{"formula": "Cl4CuSc", "sg": "P2/m", "xc": "DFT (LDA)", "remark": "doubtful", "average electron effective mass [m_e]": 1.82}
{"formula": "O12Pb4RuTa2Ti", "sg": "I4/mmm", "xc": "optB86b-vdW", "density of states within about 0.4 eV of the Fermi energy [states/eV per atom]": 0.091}
{"formula": "cubic lanthanum aluminate", "sg": "Pm-3m", "xc": "DFT (LDA)", "calculated direct gap E_g,dir [eV]": 3.562, "observed": "LaAlO3 (perovskite, R-3c): band gap = 5.6 eV"}
{"formula": "barium zirconium sulfide", "sg": "P63/mmc", "xc": "DFT (LDA)", "remark": "doubtful: the cell is unstable against strain in DFT", "C11 [GPa]": 92.67, "C12 [GPa]": 40.42, "C13 [GPa]": 16.78, "C33 [GPa]": 126.1, "C44 [GPa]": -13.12}
{"formula": "Ag6AsPS6", "sg": "R3", "xc": "DFT (r2SCAN)", "calculated direct gap E_g,dir [eV]": 1.895}
{"formula": "CdS3Se3Zn5", "sg": "Cm", "case": "biaxial ε_∥ = +1.5%, (100) plane", "xc": "PET-OMat-S (machine-learned potential)", "E_strained − E_unstrained [meV/atom]": 3.573, "mean biaxial stress (tension positive) [GPa]": 1.629}
{"formula": "Ge2NbSi2Ti3", "sg": "Pmmm", "case": "at p = 16 GPa", "xc": "DFT (r2SCAN)", "largest Ti–ligand distance in the first coordination shell [angstrom]": 2.867, "ΔV/V [%]": -9.711}
{"formula": "CuGe2Sn3O6", "sg": "P4mm", "xc": "rSCAN", "net magnetization [μB per atom]": 0.0}
{"formula": "zinc silicon nitride", "sg": "P3m1", "xc": "PET-OMat-S (machine-learned potential)", "mean atomic volume [Å3/atom]": 11}
{"formula": "ordered Sn0.75Si0.25O2", "sg": "Cmmm", "xc": "PBE0@PBE", "calculated energy gap [eV]": 3.5}
{"formula": "HfSSe", "sg": "P3m1", "xc": "r2SCAN+D3(BJ)-ATM", "mean atomic volume [Å3/atom]": 24}
{"formula": "BiLiMoO6", "sg": "Imma", "xc": "DFT-PBEsol", "hole conductivity effective mass (directional harmonic mean) [m_e]": 3.672}
{"formula": "Br2CdO2Zr", "sg": "P4mm", "case": "at p = 4 GPa", "xc": "PBE+D3(BJ)", "lattice parameter a [angstrom]": 3.654, "length of lattice vector c [angstrom]": 7.833, "crystallographic density D_x [g/cc]": 6.280, "average nearest-neighbor distance [angstrom]": 2.413, "shortest Zr–neighbor distance in the first coordination shell [angstrom]": 2.037, "largest Zr–ligand distance in the first coordination shell [angstrom]": 2.037}
{"formula": "MnNa5O5", "sg": "C2/c", "case": "spin-restricted", "xc": "DFT-PBEsol", "calculated energy gap [eV]": 0.0}
{"formula": "Hf3Si5W4", "sg": "Cm", "case": "biaxial ε_∥ = +0.75%, (001) plane", "xc": "DFT-PBE", "mean atomic volume [Å3/atom]": 17}
{"formula": "ordered Zr0.5Ti0.5SSe", "sg": "P3m1", "xc": "r2SCAN+rVV10", "hole conductivity effective mass (directional harmonic mean) [m_e]": 0.202, "G_H [GPa]": 25.66, "Young's modulus E in the Hill approximation [GPa]": 62.62, "C11 [GPa]": 132.1, "C12 [GPa]": 29.57}